Relaxed structures from a DFT study of one Ca atom on free-standing monolayer 1H-WSe2 with O in place of one Se of the upper face

They can include metastable forms and reference structures, such as a clean host or a free molecule. Learned potentials proposed many of the starting structures, and made any amorphous part.

A slab (CaOSe53W27), relaxed in r2SCAN+rVV10:
82
Lattice="14.8463 8.5715 0 -14.8463 8.5715 0 0 0 17" pbc="T T F"
Se -0.002 0.004 6.058
Se -1.667 2.86 6.233
Se 1.665 2.86 6.235
Se -11.54 8.584 6.239
Se 11.537 8.584 6.237
Se 4.958 2.861 6.287
Se -9.898 5.714 6.284
Se -6.604 5.717 6.3
Se -3.307 5.712 6.291
Se -0.001 5.722 6.271
Se 3.305 5.711 6.291
Se 6.601 5.717 6.3
Se 9.896 5.714 6.285
Se -8.251 8.578 6.299
Se -4.952 8.572 6.304
Se -1.655 8.568 6.298
Se 1.652 8.567 6.298
Se 4.95 8.571 6.304
Se 8.248 8.577 6.298
Se -6.597 11.428 6.302
Se -3.295 11.425 6.297
Se -0.002 11.41 6.279
Se 3.293 11.424 6.295
Se 6.595 11.428 6.301
Se 9.886 11.433 6.286
Se -1.648 14.27 6.256
Se 1.646 14.269 6.256
W -1.587 0.917 7.829
W 1.582 0.916 7.83
W -0.001 15.336 7.832
W -3.292 3.791 7.937
W -0.002 3.788 7.904
W 3.29 3.79 7.938
W -11.564 6.695 7.92
W -1.651 6.652 7.95
W 1.648 6.652 7.95
W 11.563 6.696 7.92
W -9.926 9.528 7.943
W 9.923 9.528 7.942
W -1.625 12.375 7.942
W 1.623 12.372 7.94
W -6.6 3.811 7.961
W 6.598 3.811 7.962
W -8.261 6.67 7.958
W -4.95 6.663 7.964
W 4.947 6.662 7.964
W 8.259 6.67 7.958
W -6.603 9.526 7.967
W -3.3 9.524 7.965
W -0.002 9.521 7.959
W 3.297 9.524 7.964
W 6.6 9.525 7.966
W -4.941 12.386 7.958
W 4.938 12.386 7.957
O -0.003 0.024 8.882
Se -1.606 2.777 9.564
Se 1.602 2.777 9.564
Se -4.935 2.853 9.613
Se 4.933 2.853 9.614
Se -9.929 5.732 9.606
Se -6.608 5.717 9.624
Se -3.291 5.689 9.614
Se -0.001 5.677 9.597
Se 3.288 5.688 9.614
Se 6.606 5.717 9.624
Se 9.927 5.733 9.606
Se -11.654 8.582 9.59
Se -8.276 8.577 9.618
Se -4.951 8.57 9.629
Se -1.65 8.556 9.62
Se 1.647 8.556 9.62
Se 4.949 8.569 9.629
Se 8.273 8.577 9.618
Se 11.65 8.583 9.588
Se -6.595 11.435 9.625
Se -3.283 11.442 9.618
Se -0.001 11.426 9.625
Se 3.281 11.441 9.617
Se 6.593 11.434 9.624
Se -1.609 14.359 9.579
Se 1.609 14.354 9.577
Ca 0.028 16.553 10.942

A slab (CaOSe53W27), relaxed in r2SCAN+rVV10:
82
Lattice="14.8463 8.5715 0 -14.8463 8.5715 0 0 0 17" pbc="T T F"
Se -0.012 0.017 6.058
Se -1.672 2.877 6.239
Se 11.528 8.604 6.235
Se -1.652 14.289 6.234
Se 1.635 14.291 6.239
Se -4.965 2.883 6.287
Se 1.658 2.883 6.256
Se 4.958 2.886 6.279
Se -9.905 5.734 6.285
Se -6.607 5.736 6.303
Se -3.311 5.729 6.299
Se -0.007 5.734 6.285
Se 3.298 5.731 6.296
Se 6.592 5.739 6.298
Se 9.883 5.73 6.272
Se -11.541 8.601 6.256
Se -8.255 8.597 6.296
Se -4.955 8.589 6.305
Se -1.657 8.586 6.301
Se 1.644 8.588 6.303
Se 4.94 8.593 6.305
Se 8.239 8.598 6.292
Se -6.6 11.446 6.298
Se -3.301 11.443 6.292
Se -0.006 11.437 6.287
Se 3.286 11.446 6.299
Se 6.586 11.45 6.301
W -1.594 0.932 7.83
W 1.557 0.922 7.832
W -0.01 15.331 7.83
W -3.297 3.804 7.943
W -0.024 3.8 7.92
W 3.311 3.811 7.941
W 11.558 6.697 7.904
W 9.911 9.545 7.938
W -9.911 9.569 7.941
W -1.645 12.417 7.938
W 1.625 12.421 7.943
W 3.258 15.257 7.92
W -6.607 3.829 7.962
W 6.593 3.83 7.959
W -8.264 6.692 7.959
W -4.956 6.682 7.967
W -1.654 6.674 7.959
W 1.643 6.675 7.959
W 4.941 6.685 7.965
W 8.253 6.693 7.951
W -6.606 9.543 7.965
W -3.303 9.545 7.965
W -0.008 9.542 7.962
W 3.288 9.545 7.967
W 6.594 9.545 7.965
W -4.944 12.408 7.951
W 4.932 12.409 7.959
O 14.818 8.578 8.883
Se -1.614 2.78 9.59
Se 1.601 2.806 9.578
Se -4.946 2.866 9.614
Se 4.944 2.878 9.626
Se -6.613 5.735 9.626
Se -3.299 5.707 9.619
Se -0.009 5.698 9.606
Se 3.289 5.712 9.618
Se 6.605 5.74 9.62
Se -9.936 5.75 9.606
Se 9.922 5.752 9.598
Se -11.636 8.591 9.578
Se -8.275 8.599 9.619
Se -4.954 8.591 9.63
Se -1.655 8.582 9.625
Se 1.639 8.584 9.625
Se 4.942 8.592 9.63
Se 8.267 8.595 9.615
Se 11.631 8.591 9.565
Se -6.593 11.457 9.62
Se -3.289 11.469 9.615
Se -0.012 11.462 9.614
Se 3.273 11.468 9.619
Se 6.584 11.454 9.625
Se -1.611 14.384 9.565
Se 1.58 14.39 9.59
Ca 0.505 0.316 10.942

A slab (CaOSe53W27), relaxed in r2SCAN+rVV10:
82
Lattice="14.8463 8.5715 0 -14.8463 8.5715 0 0 0 17" pbc="T T F"
Ca -0.001 15.02 5.696
Se -0.002 0.062 7.647
Se -1.673 2.866 7.906
Se 1.671 2.866 7.907
Se -9.881 5.714 7.945
Se -0.001 5.721 7.945
Se 9.878 5.714 7.945
Se -11.528 8.602 7.892
Se 11.525 8.602 7.892
Se -0.001 11.39 7.927
Se -1.682 14.25 7.913
Se 1.679 14.25 7.914
Se -4.964 2.868 7.958
Se 4.962 2.868 7.958
Se -6.598 5.716 7.975
Se -3.307 5.713 7.965
Se 3.304 5.713 7.965
Se 6.595 5.716 7.975
Se -8.242 8.576 7.968
Se -4.953 8.565 7.98
Se -1.657 8.557 7.971
Se 1.655 8.557 7.971
Se 4.95 8.565 7.98
Se 8.239 8.576 7.967
Se -6.599 11.426 7.974
Se -3.31 11.41 7.955
Se 3.308 11.41 7.954
Se 6.597 11.426 7.974
W -13.275 9.473 9.49
W 13.272 9.473 9.49
W -0.002 15.371 9.456
W -6.602 3.811 9.635
W -3.295 3.795 9.611
W -0.002 3.785 9.571
W 3.292 3.795 9.611
W 6.6 3.811 9.635
W -1.651 6.647 9.627
W 1.648 6.647 9.627
W -11.552 6.709 9.568
W -8.257 6.67 9.628
W -4.947 6.659 9.642
W 4.945 6.66 9.642
W 8.254 6.67 9.628
W 11.55 6.708 9.568
W -9.918 9.528 9.609
W -6.601 9.524 9.641
W -3.3 9.523 9.636
W -0.001 9.519 9.625
W 3.298 9.523 9.636
W 6.598 9.524 9.641
W 9.916 9.528 9.609
W -4.939 12.387 9.622
W -1.63 12.353 9.596
W 1.627 12.353 9.596
W 4.936 12.387 9.622
O -0.002 0.005 10.483
Se -1.611 2.76 11.22
Se 1.609 2.76 11.22
Se -11.65 8.588 11.228
Se 11.647 8.588 11.227
Se -1.58 14.364 11.182
Se 1.578 14.364 11.181
Se -4.935 2.849 11.284
Se 4.933 2.849 11.284
Se -9.943 5.741 11.268
Se -6.61 5.715 11.301
Se -3.289 5.685 11.294
Se -0.001 5.665 11.273
Se 3.287 5.685 11.294
Se 6.607 5.716 11.301
Se 9.94 5.74 11.267
Se -8.277 8.577 11.29
Se -4.948 8.57 11.304
Se -1.647 8.557 11.291
Se 1.644 8.557 11.291
Se 4.946 8.57 11.304
Se 8.274 8.577 11.29
Se -6.589 11.437 11.296
Se -3.279 11.448 11.284
Se -0.001 11.436 11.281
Se 3.276 11.448 11.285
Se 6.587 11.437 11.296

A slab (CaOSe53W27), relaxed in r2SCAN+rVV10:
82
Lattice="14.8463 8.5715 0 -14.8463 8.5715 0 0 0 17" pbc="T T F"
Ca -1.942 16.001 5.694
Se 0.025 0.02 7.655
Se -1.662 2.87 7.9
Se 1.677 2.866 7.91
Se 9.879 5.703 7.926
Se -11.53 8.592 7.91
Se 11.517 8.623 7.92
Se -1.626 14.232 7.931
Se 1.65 14.27 7.909
Se -4.973 2.876 7.962
Se 4.961 2.866 7.956
Se -9.894 5.715 7.953
Se -6.605 5.719 7.979
Se -3.306 5.713 7.97
Se 0.002 5.724 7.95
Se 3.302 5.718 7.966
Se 6.594 5.72 7.972
Se -8.246 8.573 7.968
Se -4.953 8.563 7.984
Se -1.653 8.559 7.979
Se 1.653 8.565 7.978
Se 4.94 8.574 7.984
Se 8.224 8.582 7.959
Se -6.599 11.421 7.972
Se -3.305 11.402 7.954
Se 0.005 11.395 7.954
Se 3.295 11.425 7.971
Se 6.588 11.433 7.979
W -1.541 0.91 9.484
W 1.568 0.907 9.502
W 0.016 15.368 9.488
W -6.608 3.815 9.64
W -3.289 3.787 9.611
W 0.002 3.785 9.574
W 3.3 3.798 9.612
W 6.599 3.811 9.631
W -1.649 6.647 9.632
W -11.571 6.689 9.576
W -8.263 6.672 9.633
W -4.951 6.657 9.645
W 1.65 6.653 9.632
W 4.943 6.663 9.641
W 8.26 6.679 9.618
W 11.551 6.681 9.556
W -9.913 9.532 9.613
W -6.605 9.523 9.641
W -3.3 9.523 9.641
W 0.001 9.516 9.638
W 3.291 9.529 9.645
W 6.595 9.527 9.642
W 9.886 9.534 9.615
W -1.644 12.346 9.612
W -4.933 12.38 9.617
W 1.626 12.389 9.612
W 4.935 12.393 9.633
O 0.007 0.014 10.502
Se -1.605 2.756 11.222
Se 1.616 2.768 11.224
Se -11.646 8.59 11.229
Se 11.648 8.585 11.204
Se -1.592 14.36 11.194
Se 1.579 14.374 11.219
Se -4.939 2.85 11.286
Se 4.937 2.853 11.286
Se -9.945 5.743 11.277
Se -6.613 5.717 11.305
Se -3.29 5.68 11.294
Se 0.001 5.665 11.276
Se 3.29 5.688 11.295
Se 6.614 5.72 11.291
Se 9.94 5.738 11.257
Se -8.277 8.579 11.295
Se -4.952 8.568 11.305
Se -1.65 8.554 11.299
Se 1.646 8.558 11.303
Se 4.944 8.572 11.306
Se 8.266 8.574 11.293
Se -6.589 11.439 11.291
Se -3.29 11.442 11.295
Se -0.003 11.438 11.291
Se 6.585 11.438 11.302
Se 3.274 11.454 11.294

A slab (CaOSe53W27), relaxed in r2SCAN+rVV10:
82
Lattice="14.8463 8.5715 0 -14.8463 8.5715 0 0 0 17" pbc="T T F"
Ca 0.015 2.248 5.693
Se -0.004 17.107 7.655
Se -1.71 2.852 7.921
Se 1.707 2.857 7.931
Se 0 5.731 7.927
Se -11.534 8.573 7.909
Se 11.53 8.57 7.901
Se -1.645 14.252 7.911
Se 1.64 14.255 7.91
Se -6.609 5.715 7.98
Se -3.321 5.724 7.959
Se 3.319 5.726 7.955
Se 6.607 5.717 7.98
Se -8.248 8.571 7.973
Se -4.956 8.572 7.985
Se -1.658 8.567 7.973
Se 1.655 8.57 7.972
Se 4.953 8.573 7.985
Se 8.245 8.572 7.972
Se -9.867 11.435 7.956
Se -6.592 11.423 7.979
Se -3.301 11.419 7.967
Se -0.002 11.408 7.956
Se 3.298 11.42 7.969
Se 6.591 11.425 7.98
Se 9.869 11.434 7.963
Se -4.956 14.273 7.951
Se 4.95 14.276 7.953
W -13.301 9.44 9.488
W 13.288 9.445 9.485
W -0.002 15.327 9.503
W -3.315 3.809 9.616
W -0.01 3.794 9.556
W 3.329 3.816 9.613
W -1.656 6.645 9.618
W 1.658 6.648 9.617
W -8.267 6.667 9.634
W -4.953 6.662 9.643
W 4.948 6.662 9.642
W 8.265 6.67 9.633
W -9.918 9.533 9.613
W -6.607 9.523 9.646
W -3.299 9.525 9.642
W -0.002 9.517 9.631
W 3.296 9.525 9.641
W 6.605 9.524 9.646
W 9.922 9.52 9.612
W -8.242 12.378 9.639
W -4.938 12.382 9.633
W -1.64 12.38 9.612
W 1.634 12.384 9.613
W 4.937 12.385 9.634
W 8.238 12.38 9.641
W -3.278 15.243 9.575
W 3.268 15.243 9.577
O -0.007 17.124 10.503
Se -1.611 2.758 11.204
Se 1.612 2.764 11.195
Se -11.66 8.581 11.221
Se 11.658 8.577 11.223
Se -1.59 14.354 11.225
Se 1.584 14.356 11.228
Se 4.937 2.85 11.292
Se -6.614 5.715 11.303
Se -3.292 5.692 11.295
Se 0 5.661 11.257
Se 3.292 5.693 11.296
Se 6.613 5.717 11.3
Se -1.647 8.55 11.291
Se -8.284 8.574 11.295
Se -4.952 8.57 11.307
Se 1.645 8.552 11.291
Se 4.949 8.57 11.306
Se 8.282 8.574 11.294
Se -6.59 11.433 11.304
Se -3.281 11.444 11.296
Se -0.003 11.435 11.287
Se 3.278 11.444 11.296
Se 6.588 11.434 11.306
Se 9.909 11.418 11.287
Se -4.906 14.303 11.277
Se 4.9 14.306 11.278
